{"compound": "lone copper adatom at an A step on Cu(111) whose edge has ruthenium in every second site", "method": "PBEsol", "remark": "the added element's arrangement is assumed", "d_NN(Cu) at the step foot [Å]": 2.37, "Bader partial charge at the base of the step [e]": 0.03, "magnitude of the Hirshfeld spin moment at the step's foot [μB]": 0.00}